First-principles data

A Nb atom (bonded to 5 Cl, and to O of the surface) of intact adsorbed NbCl5 on α-Al₂O₃ (0001) (hydroxylated, bridging OH: 15.3 nm⁻²) (coverage 0.73 per nm²) was studied in PBEsol ΔSCF on r²SCAN+rVV10 geometries (remark: not checked against measurements; a bond of the surface opens; less sure, as electrons probably drifted into a level that the hole pulls down; less sure for a transition metal in a compound), where its Nb 3d5/2 chemical shift referenced to the niobium atom bonded to 5 Cl in the free NbCl₅ molecule equals -2.70 eV.